Simulation summary

orthorhombic B1 Cu1 Se2 in Pna21, Se self-interstitial (Se_{i}) by r2SCAN with HSE06 band edges (remark: further charges may be stable) -> transition level (0/2-) above E_v 1.93 eV, transition level (0/2-) below E_c 0.67 eV
LaTi2Al20 in Fd-3m, neutral Al vacancy, site 16c at 0 0 0, Al-rich by r²SCAN -> unrelaxed formation energy E_f 0.71 eV, ΔM_tot 0.0 Bohr magnetons
L12 Ti3Al(110) slab, outermost layer half a layer of TiAl, subsurface 2 Ti by r²SCAN -> direction-averaged surface stress (tensile positive) 1.7 N/m
monoclinic Ag2 Ga2 S3 Se1 in C2, vacant S site (Va_{S}), direct coordinates 0.25 0.23 0.29, Wyckoff symbol 4c by HSE06 -> transition level (2+/0) above E_v 0.81 eV, transition level (2+/0) below E_c 1.22 eV, acceptor level (0/-) above E_v 1.71 eV, acceptor level (0/-) below E_c 0.32 eV
orthorhombic O4 Sr2 Zr1 in Pbam, Zr-on-Sr antisite defect (Zr_{Sr}) by r2SCAN with HSE06 band edges (remark: further charges may be stable) -> no-phonon line energy for hole trapping by the defect in charge state +1 4.39 eV, E_rel (h⁺ capture at q = +1) 1.04 eV, mean phonon energy ħω for hole capture at q = +1 60 meV, lower bound on the Huang–Rhys factor S for hole capture in charge state +1 17.3, classical energy barrier for hole capture by multiphonon emission at charge +1 2.69 eV, luminescence peak if a centre of charge +1 captures a hole radiatively 3.35 eV
trirutile NiSb2O6 by r2SCAN+U -> hull distance 0.0 meV atom⁻¹, ρ 6.58 g cm⁻³, formation energy with SOC -1.610 eV/atom
trigonal C1 Ca1 O3(10-12) slab in P321, outermost layer O, subsurface CaCO, from the bulk band edges by HSE06 -> electron affinity 0.4 eV
beta-GaAlO3 by r²SCAN -> E_form -2.7 eV/atom
hexagonal Ca1 Pb1 Pd1(11-20) slab in P-62m, outermost layer Pb, subsurface 2 Ca and, on the other side, outermost layer 2 Pb, subsurface 3 Pd by r²SCAN -> averaged surface energy E_surf 0.93 J/m2, tensile surface stress averaged over both faces and all in-plane directions 0.4 N/m
orthorhombic Pt2 Ta1(110) slab in Cmcm, outermost layer Pt, subsurface Ta by r²SCAN -> direction-averaged surface stress (tensile positive) 1.9 N/m
orthorhombic Au5 V1(001) slab in Cmmm, outermost layer VAu2, subsurface 3 Au by r²SCAN -> work function Φ 4.5 eV
tetragonal Al2 Be1 N4 Si1 in I-42m, Mn dopant on an Al site (Mn_{Al}), Δμ at the growth limit of lowest defect ΔH_f by r2SCAN with HSE06 band edges -> ΔE_f(q = +4) with the Fermi energy at the VBM -1.45 eV, ΔE_f(q = +3) with the Fermi energy at the VBM -2.04 eV, ΔE_f(q = +2) with the Fermi energy at the VBM -2.27 eV, ΔE_f(q = 0) with the Fermi energy at the VBM 1.45 eV, ΔE_f(q = -1) with the Fermi energy at the VBM 4.42 eV
calcium titanate-type MgAl2O4, Al self-interstitial (Al_{i}) by DD-RSH-CAM -> transition level (3+/+) above E_v 6.09 eV, transition level (3+/+) below E_c 3.00 eV
hexagonal La2O3, F dopant on an O site neighboring a vacant La site (F_{O}–Va_{La}) by HSE06 (remark: F_O–v_La can rearrange into a lower defect) -> metastable double acceptor level (-/2-) above E_v 0.89 eV, metastable double acceptor level (-/2-) below E_c 4.42 eV
orthorhombic Ge1 P2 in Pbam, O dopant on a P site (O_{P}), Wyckoff site 4h, x = 0.05, y = 0.9, z = 0.5 by DD-RSH-CAM (remark: further charges may be stable) -> transition level (+/-) above E_v 0.97 eV, transition level (+/-) below E_c 0.67 eV
orthorhombic O5 Se2 Zn1 in Pbcn, O self-interstitial (O_{i}) by r2SCAN with HSE06 band edges (remark: further charges may be stable) -> acceptor level (0/-) above E_v 2.05 eV, acceptor level (0/-) below E_c 2.35 eV, double acceptor level (-/2-) above E_v 2.07 eV, double acceptor level (-/2-) below E_c 2.34 eV
tetragonal Hf2 In1 Pt2 Sb1(101) slab in I-42d, outermost layer HfSb, subsurface Pt, from the bulk band edges by r²SCAN -> electron affinity 3.3 eV
triclinic Br1 Mo1 O4 Pr1(010) slab in P-1, outermost layer O, subsurface Br by r²SCAN (remark: 4f levels left out) -> direction-averaged surface stress (tensile positive) 0.5 N/m
vacancy-ordered double perovskite Cs2SnI6(111) slab, outermost layer CsI3, subsurface Sn by r2SCAN+rVV10 -> surface formation energy 0.1 J/m2
orthorhombic B2 Co1 Mo2(001) slab in Immm, outermost layer half a layer of CoB2, subsurface Mo by r²SCAN -> outward relaxation of surface B atoms relative to the slab center -0.26 Å, outward relaxation of surface Co atoms relative to the slab center -0.04 Å
tetragonal La1 Sb1 Sc1(101) slab in I4/mmm, outermost layer half a layer of Sc, subsurface La by r2SCAN+rVV10 -> outward relaxation of surface Sc atoms relative to the slab center -0.12 Å
hexagonal Al1 Be1 La3 S7 in P63, vacant S site (Va_{S}), direct coordinates 0.11 0.59 0.28, Wyckoff symbol 6c by r2SCAN with HSE06 band edges (remark: further charges may be stable) -> 300 K emission peak width (FWHM) for capture of a VBM hole by the +1 charge state 0.45 eV
C6H6NNaO3S in P21/c, C vacancy, site 4e at 0.42 0.5 0.81, in equilibrium with the phases into which the crystal would decompose by r2SCAN+rVV10 with HSE06 band edges (remark: further charges may be stable) -> ΔE_f(q = 0) with the Fermi energy at the VBM 0.75 eV
YVO4 in I41/amd, Si on V's site by r2SCAN with HSE06 band edges (remark: further charges may be stable) -> acceptor level (0/-) above E_v 1.55 eV, acceptor level (0/-) below E_c 2.94 eV